compound	case	theory	shortest interfacial C-Hf bond, adsorbate C to substrate Hf [Å]	shortest interfacial Cl-Hf bond, adsorbate Cl to substrate Hf [Å]	shortest interfacial Al-O bond, adsorbate Al to substrate O [Å]	largest change in Al–Cl bond distance upon adsorption [Å]	largest change in Al–C bond distance upon adsorption [Å]
AlMe2Cl adsorbed on bare monoclinic HfO2(-111)	adsorbed as the whole molecule, 0.76 per square nanometre	r2SCAN+rVV10	2.81	2.68	1.76	0.191	0.075